Calculated properties

Task: estimate the r2SCAN's harmonic phonons result for B1 CaSe.
Answer: zero-point shift of the gap at a fixed lattice, with r2SCAN's phonons -103 meV and shift of the gap at 300 K at a fixed lattice, with r2SCAN's phonons -155 meV